First-principles data

Pd2Si2Sr (No. 139), (1 0 3) face by RPBE => DFT-RPBE adsorption energy E_ads of H -0.12 eV, adsorption energy of CO calculated with the RPBE functional -0.52 eV, E_ads(H) − E_ads(CO) (RPBE) 0.39 eV
stannite Cu2HgSe4Sn, (0 0 1) face by RPBE => DFT-RPBE adsorption energy E_ads of H 0.77 eV, adsorption energy of CO calculated with the RPBE functional -0.36 eV, E_ads(H) − E_ads(CO) (RPBE) 1.14 eV
WC-type NW, (0001) face by RPBE => DFT-RPBE adsorption energy E_ads of H -0.41 eV
CeCo2P2 (P4/nmm), (100) surface by RPBE => DFT-RPBE adsorption energy E_ads of H -0.58 eV
N2Th (No. 12), (2 0 1) face by RPBE => DFT-RPBE adsorption energy E_ads of H -0.68 eV
AsCu6Sb (No. 199), (1 1 0) face by RPBE => DFT-RPBE adsorption energy E_ads of H 0.17 eV, adsorption energy of CH3 calculated with the RPBE functional 1.09 eV, E_ads(H) − E_ads(CH3) (RPBE) -0.92 eV
Ru3Ta2 (No. 139), (0 0 1) face, slab: large by RPBE => DFT-RPBE adsorption energy E_ads of H -0.37 eV
NiGaSi (P4/nmm), (101) surface by RPBE => DFT-RPBE adsorption energy E_ads of H -0.23 eV
Hf7Pd35Te12 (Cmmm), (010) surface by RPBE => DFT-RPBE adsorption energy E_ads of H 0.76 eV
Pd2ZnSi (P21) by RPBE => DFT-RPBE adsorption energy E_ads of H 0.00 eV, adsorption energy of CO calculated with the RPBE functional -0.78 eV, E_ads(H) − E_ads(CO) (RPBE) 0.78 eV
Cs2Ge3Pt4Si (No. 115), (0 0 1) face by RPBE (remark: relaxed again to a volume 9% larger than its try's) => DFT-RPBE adsorption energy E_ads of H 0.12 eV
MnCu4Sn (F-43m), (111) surface by RPBE => DFT-RPBE adsorption energy E_ads of H -0.43 eV
N6Ta5 (No. 193), slab: large by RPBE => DFT-RPBE adsorption energy E_ads of H -0.88 eV
Al2Ga2MnRh2 (No. 166), (0001) face by RPBE => DFT-RPBE adsorption energy E_ads of H -0.07 eV
GeP3W4 (No. 6), (1 0 -1) face by RPBE => DFT-RPBE adsorption energy E_ads of H -0.81 eV
Sn2Zr (No. 70), (3 1 1) face by RPBE => DFT-RPBE adsorption energy E_ads of H -0.24 eV
AlGaNi2 (No. 123), (1 1 0) face by RPBE => DFT-RPBE adsorption energy E_ads of H -0.19 eV, adsorption energy of CH3 calculated with the RPBE functional 1.14 eV, E_ads(H) − E_ads(CH3) (RPBE) -1.33 eV
Co5Fe3GaNiSi2 (No. 31), (0 1 0) face by RPBE => DFT-RPBE adsorption energy E_ads of H -0.58 eV, adsorption energy of OH calculated with the RPBE functional -0.11 eV, E_ads(H) − E_ads(OH) (RPBE) -0.47 eV
Sr3Nb4O12 (Pmma), (010) surface by RPBE => DFT-RPBE adsorption energy E_ads of H -0.18 eV
HfGaGe (Cmcm) by RPBE => DFT-RPBE adsorption energy E_ads of H -0.43 eV
CeLaSn6 (No. 225), (1 1 1) face, slab: large by RPBE => DFT-RPBE adsorption energy E_ads of H 0.44 eV, adsorption energy of CO calculated with the RPBE functional -0.48 eV, E_ads(H) − E_ads(CO) (RPBE) 0.92 eV
Fe2Co3Al (P-3m1), (10-14) surface by RPBE => DFT-RPBE adsorption energy E_ads of H -0.63 eV, DFT-RPBE adsorption energy E_ads of N -0.64 eV, RPBE adsorption energy difference E_ads(H) − E_ads(N) 0.01 eV
GeNi3Sn (No. 166), (0001) face, slab: large by RPBE => DFT-RPBE adsorption energy E_ads of H -0.27 eV, DFT-RPBE adsorption energy E_ads of Cl -0.50 eV, RPBE adsorption energy difference E_ads(H) − E_ads(Cl) 0.23 eV
LiMg2Pt (No. 225), (1 1 1) face by RPBE => DFT-RPBE adsorption energy E_ads of H -0.31 eV, adsorption energy of CO calculated with the RPBE functional -0.70 eV, E_ads(H) − E_ads(CO) (RPBE) 0.39 eV